DFT results

Na2BaMgPNO8 (P3), +3.6% uniaxial strain along [11-20] / GLLB-SC (remark: doubtful) / hole mass (harmonic mean over directions) 4.035 m_e
SnAl2 (I4/mmm), on the lattice of GaAl2 / PBE / computed band gap 0.0 eV
Zr3CN2 (C2/m), C2/m order with 50% unlike pairs / vdW-DF-cx / volume 12 Å³ per atom
Al4PAs3 (P-43m), uniaxial strain ∥ [001]: -2% / PBEsol / density 3.411 g/cm³ / mean distance to the nearest neighbour 2.410 Å / shortest distance from Al to its first shell of neighbours 2.389 Å / longest distance from Al to its first shell of neighbours 2.447 Å / mean transverse strain 0.692 %